Computed values

Calculations on MoGeSi (#107) (-1.5% strain applied along the [001] axis) with DFT (LDA) (remark: doubtful) yield a density of states within about 0.2 eV of the Fermi energy of 0.100 states/eV per atom.
Calculations on TaInCa₂O₆ (#123) with DFT-PBE yield a softest optical mode frequency at q = 0 (negative if unstable) of -165.7 cm-1.
Calculations on MoSSe (P-3m1) with PW91 (remark: doubtful: it includes the strain energy of another functional's geometry) yield an energy relative to the ordered P3m1 structure of -1.028 meV per atom.
Calculations on SnPb₂S₃ (#164) with DFT-PBEsol (remark: doubtful) yield a G_Hill of 33.27 GPa, a Hill-averaged Young's modulus of 84.21 GPa, a single-crystal elastic constant C11 of 102.0 GPa, a single-crystal elastic constant C12 of 30.87 GPa, a single-crystal elastic constant C13 of 46.61 GPa and a single-crystal elastic constant C33 of 86.53 GPa.